{"compound": "Si", "system": "Bi–S complex (Bi_Si–S_Si), defect charge +1, point group C3v", "method": "PBEsol at r²SCAN's lattice", "average S–Si bond length (3 bonds of the defect S, 64-site supercell, single k-point) [Å]": 2.308}